Task: estimate the RPBE result for a lone Ag atom adsorbed on Cu(100) with both in-plane lattice constants expanded by 1.5% (remark: not checked against measurements).
Answer: adatom migration barrier for hopping in the most favorable direction 0.361 eV and barrier for replacement of a surface-layer atom by the adatom (exchange process) 0.816 eV

Q: What does RPBE give for a single W adatom on a 1-ML pseudomorphic Mo overlayer on Ru(0001) (remark: not checked against measurements; the added element's arrangement is assumed)?
A: The adatom migration barrier for hopping in the most favorable direction is 0.296 eV.